Computed values

GGA-PBEsol predicts that LiMgCo₁₂P₈ (space group P-6m2, No. 187) (remark: doubtful: it includes the strain energy of another functional's geometry) has a mixing energy relative to MgCo₆P₄ and LiCo₆P₄ in the P-6m2 structure of -1.439 meV/atom.